First-principles data

12R-CrBaO<sub>3</sub> by r²SCAN → net magnetic moment μ 0.1 μB/atom
Co<sub>2</sub>Np in No. 160 by r²SCAN → maximum local magnetic moment 3.33 μ_B, magnetization 0.00 T, unsigned degree of spin polarisation at E<sub>F</sub> 0.0 % [experiment: Co2Np (Laves phase, Fd-3m): ordered moment 0.5 μB (polycrystal, for Np, 5 K, field-induced ferromagnetic state above 25 kOe, neutron diffraction)]
U<sub>4</sub>Si<sub>2</sub>C<sub>3</sub> in No. 123 by GGA-PBE → formation energy -0.2 eV/atom
CaSiN2 in P41212 by r²SCAN → net magnetic moment μ 0.0 μB/atom
MnUC<sub>2</sub> in No. 62 by r²SCAN → volumetric mass density 11.20 g cm⁻³, energy relative to the most stable decomposition products 45 meV/atom, cohesive energy per atom 6.15 eV/atom, density of states at the Fermi level 0.67 per eV per atom
GdSbTe in No. 129 by r2SCAN+rVV10 → formation energy -1.3 eV/atom
BeRb<sub>4</sub>P<sub>2</sub> in No. 12 by r2SCAN+rVV10 → net magnetic moment μ 0.0 μB/atom
Mo<sub>3</sub>MnK<sub>4</sub>O<sub>12</sub> in No. 1 by r2SCAN+U → volume per atom 18 Å³/atom